r2SCAN+rVV10 predicts that α-In₂Se₃-type monolayer GaInS₃ (S-Ga-S-In-S, bottom to top) (coherent P reversal, clamped lattice, initial state: fourfold metal bottom, sixfold top, s = path length in all-atom coordinates, polar form = fourfold metal below) (remark: not checked against measurements) has an electrostatic potential step at s = 2.21 Å (vacuum above minus below) of -0.50 V, an electrostatic potential step at s = 2.55 Å (vacuum above minus below) of 0.03 V, an electrostatic potential step at s = 2.88 Å (vacuum above minus below) of 0.57 V, an electrostatic potential step at s = 3.18 Å (vacuum above minus below) of 1.00 V, an electrostatic potential step at s = 3.51 Å (vacuum above minus below) of 1.22 V and an electrostatic potential step at s = 3.85 Å (vacuum above minus below) of 1.33 V.